Simulation summary

## SrPo (strontium polonide) (space group Fm-3m), temperature: 300, carriers: holes, doping: 19
r2SCAN results
ratio of the maximum p-type power factor along the best axis to the worst-axis power factor at the same carrier concentration (AMSET, 300 K): 1.0
figure of merit zT at 300 K and optimal hole doping, using an assumed value of κl: 0.34
deformation potential E_def of the valence band: 1.0 eV
ε∞ (AMSET input): 6.1
relative permittivity εr (static, AMSET input): 11.3
effective polar optical phonon energy ħω_po: 17 meV